Compound, Symmetry, System, Method, Remark, net spin magnetization summed over all Cu sites [electrons], net spin magnetization summed over all O sites [electrons], net spin magnetization summed over all Y sites [electrons]
cubic Y2O3, Ia-3, "Cu on Y's site, charge +2, spin 1, on the Y site with 6 O at a mean 2.28 Å, about C1 symmetry", DD-PBE0 on HSE06 geometries, "a lower, rearranged state exists", 0.00, 2.04, -0.03